DFT results

Crystal  System  Method  Remark  Result
amorphous SiO2 with 4.1 OH per nm²  band of the Si-O stretch of OH bonded to Si (the higher in wavenumber of 2 such; 2 modes per cell) at the reacting site after the step O-H* + SiMe3(NMe2) → O-SiMe2(NMe2)* + CH4, 1.5 nm² cell  r²SCAN+rVV10  not checked against measurements; one small patch, and a learned potential made the glass; noisy force constants; the product may have lower forms  infrared intensity (per cell, field normal to the surface) 130 km/mol
bare Cu(100)  band of the antisymmetric N-C stretch of CH3 bonded to N (mixed with the rock of CH3 bonded to N; one mode per cell) at the reacting site after the step SiMe3(NMe2) → SiMe3* + NMe2*, 1.0 nm² cell  r²SCAN+rVV10  not checked against measurements; the product may have lower forms  infrared intensity (per cell, field normal to the surface) 0.0 km/mol
amorphous InGaZnO4 with 6.9 OH per nm²  band of the bend of OH bonded to Ga and In (the highest in wavenumber of 3 such; 2 modes per cell) at the reacting site after the step O-H* + MoO2Cl2 → O-MoO2Cl* + HCl, 1.2 nm² cell  PBEsol  not checked against measurements; one small patch, and a learned potential made the glass; the product may have lower forms  infrared intensity (per cell, field normal to the surface) 3.9 km/mol
bare (0001)-oriented Ru  band of the skeletal bend at CH bonded to two C and Ru (mixed with the skeletal bend at Ru bonded to five C and three Ru; bend of CH bonded to two C and Ru; the highest in wavenumber of 3 such; 2 modes per cell) at the reacting site after the step RuCp2 → Ru(C5H5)* + C5H5*, cell covering 1.0 square nanometres  rev-vdW-DF2  not checked against measurements; the product may have lower forms  infrared intensity (per cell, field normal to the surface) 0.2 km/mol
H-terminated Si(100)-(2×1) (one H per dimer atom)  band of the Hf-N stretch of N bonded to two C and Hf (mixed with the rock of CH3 bonded to C; 3 modes per cell) at the reacting site after the step Si-H* + Hf(NEtMe)4 → Si-Hf(NEtMe)3* + HNEtMe, cell covering 1.2 square nanometres  PBEsol  not checked against measurements; the product may have lower forms; rough, from few k-points  infrared intensity (per cell, summed over both in-plane directions) 110 km/mol
bare (111)-oriented Rh  band of the Rh-C stretch of CH3 bonded to Al and Rh (one mode per cell) at the reacting site before the step Cl* + AlMe2* → AlMe2Cl (earlier: AlMe2Cl monomer dissociates at its bond to Cl), cell covering 1.0 square nanometres  rev-vdW-DF2  not checked against measurements  infrared intensity (per cell, field normal to the surface) 0.8 km/mol
bare Ir(111)  band of the skeletal bend at C bonded to Co, Ir and O (mixed with the Ir-C stretch of C bonded to Co, Ir and O; skeletal bend at Co bonded to six C and three Ir; the highest in wavenumber of 3 such; one mode per cell) at the reacting site after the step CoCp(CO)2 → Co(C5H5)(CO)* + CO*, 1.0 nm² cell  PBEsol  not checked against measurements; the product may have lower forms  infrared intensity (per cell, field normal to the surface) 8.7 km/mol
bare (110)-oriented Mo  band of the bend of CH bonded to two C and three Mo (mixed with the C-C stretch of C bonded to three C and Mo; the 4th highest in wavenumber of 4 such; one mode per cell) at the reacting site after the step Pt(MeCp)Me3 → Pt(MeCp)Me2* + Me*, cell covering 1.1 square nanometres  PBEsol  not checked against measurements; other bonds also changed, which the equation doesn't show; the product may have lower forms  infrared intensity (per cell, field normal to the surface) 0.2 km/mol